Calculated properties

Crystal  Symmetry  Theory  Result
YbCuPb intermetallic  P63/mmc  DFT (r2SCAN)  Yb 5d projected DOS at the Fermi level (states/eV per Yb atom) 0.43; Yb 4f projected DOS at the Fermi level (states/eV per Yb atom) 1.18; Cu 3d projected DOS at the Fermi level (states/eV per Cu atom) 0.13; Pb 6s projected DOS at the Fermi level (states/eV per Pb atom) 0.013; Pb 6p projected DOS at the Fermi level (states/eV per Pb atom) 0.57
tantalum manganese silicide Ta2Mn3Si  P63/mmc  DFT (r2SCAN)  Ta 5d projected DOS at the Fermi level (states/eV per Ta atom) 0.65; Mn 3d projected DOS at the Fermi level (states/eV per Mn atom) 0.76; Si 3p projected DOS at the Fermi level (states/eV per Si atom) 0.22